{"formula": "Ca2MgN2", "sg": "C2/m", "case": "-0.5% biaxial strain in the (001) plane", "xc": "DFT (r2SCAN)", "volume [Å³ per atom]": 17.2}
{"formula": "Bi1 Sc4 Te4", "sg": "C2/m, #12", "xc": "hybrid DFT (HSE06)", "volume [Å³ per atom]": 28.1}